Calculated properties

[hybrid DFT (HSE06)] As2Se3 [C2/m], interstitial Cr (remark: a lower state may be missing; less sure for a partly filled d or f shell; this method missed its lab check): transition level above valence band (+2/0) = 0.70 eV, transition level below conduction band (+2/0) = 0.32 eV
[HSE06 + a hydrogenic model with r2SCAN's band mass] germanium, Na(i) defect (remark: an unsure finite-size correction; a lower state may be missing; spin-orbit coupling matters here, and is left out; too shallow, from the light mass at Γ; this method missed its lab check): transition level above valence band (+1/0) = 0.76 eV, transition level below conduction band (+1/0) = 0.00 eV
[DD-r2SCAN] o-hafnium oxide [#29], (N(O) + V(O)) complex, minimum-energy configuration at every charge state (remark: not checked against measurements): transition level above valence band (+1/0) = 4.43 eV, pressure coefficient of the transition level's height above the valence band (+1/0) = -4 meV/GPa, pressure coefficient of the transition level's depth below the conduction band (+1/0) = 16 meV/GPa
[DD-r2SCAN] monoclinic ZrO2 [P21/c], Ge on Zr's site, net spin 1 μB at charge +1 and 0 μB at charge 0 (remark: the host itself traps this carrier about as well): transition level above valence band (+1/0) = 1.03 eV, transition level below conduction band (+1/0) = 4.98 eV
[DFT (r2SCAN)] β-Ga2O3 [C2/m], Se on O's site, in its lowest form at each charge (remark: not checked against measurements): transition level above valence band (+2/0) = 0.81 eV, pressure coefficient of the transition level's height above the valence band (+2/0) = 7 meV/GPa, pressure coefficient of the transition level's depth below the conduction band (+2/0) = 38 meV/GPa
[DD-r2SCAN] zircon-type ZrSiO4, (V(O) + H(i)) complex, minimum-energy configuration at every charge state (remark: not checked against measurements): transition level above valence band (-2/-3) = 7.05 eV, pressure coefficient of the transition level's height above the valence band (-2/-3) = 21 meV/GPa, pressure coefficient of the transition level's depth below the conduction band (-2/-3) = 6 meV/GPa
[HISS] silicon, (C(i) + H(i)) complex, net spin moment: 1 μB for charge 0, 0 μB for charge -1 (remark: this method missed its lab check): transition level above valence band (0/-1) = 1.40 eV, transition level below conduction band (0/-1) = 0.02 eV
[G0W0@r2SCAN + r2SCAN relaxation energies] beta-silicon nitride, Pd(Si) defect (remark: less sure for a partly filled d or f shell; a charge may not be stable; the carriers may be the host's own; the host's gap may be too narrow; a doubtful quasiparticle; not converged with the cell's size; not checked against measurements): transition level above valence band (+2/+1) = 0.03 eV
[hybrid DFT (HSE06)] 3C-SiC [F-43m], vacancy of Si, in its lowest form at each charge (remark: the same atoms are lower as another defect; the spin is unsure; not checked against measurements): transition level above valence band (+1/0) = 0.09 eV, pressure coefficient of the transition level's height above the valence band (+1/0) = 1 meV/GPa, pressure coefficient of the transition level's depth below the conduction band (+1/0) = -4 meV/GPa
[G0W0@r2SCAN + r2SCAN relaxation energies] alpha-beryllium oxide, Ni(Be) defect (remark: less sure for a partly filled d or f shell; the host's gap may be too narrow; not converged with the cell's size; not checked against measurements): transition level above valence band (-1/-2) = 9.02 eV
[DFT (r2SCAN)] N occupying the oxygen site in amorphous 2:1:3 In-Ga-Zn oxide, on a fourfold-coordinated O site with In neighbors at 2.19, 2.22, 2.23 and 2.25 Å in the defect-free host (remark: a learned potential made the glass; not checked against measurements, and a related check on crystals missed; one site in one model): transition level above valence band (+1/-1) = 0.73 eV
[r2SCAN with HSE06 band edges] ZnInGaO4 [R3m], Pt on Zn's site (remark: spin-orbit coupling matters here, and is left out; less sure for a partly filled d or f shell; the host's gap may be too narrow): transition level above valence band (+2/+1) = 1.37 eV, transition level below conduction band (+2/+1) = 1.65 eV, transition level above valence band (+1/0) = 2.25 eV, transition level below conduction band (+1/0) = 0.78 eV